Calculated properties

formula  system  method  remark  transition level above valence band of monoclinic HfO2 (+2/+1) [eV]
an O vacancy with added H near the interface of monoclinic HfO2(001) on amorphous SiO2  0.7 Å into the monoclinic HfO2 from interface 1  TASK  one site in one model; a metastable level in HSE06; the passivant doesn't stay bonded at the defect; a nearby site is lower; a lower state of another sort isn't counted; its depth differs with its charge; the same calculation in HSE06 missed its lab check  0.40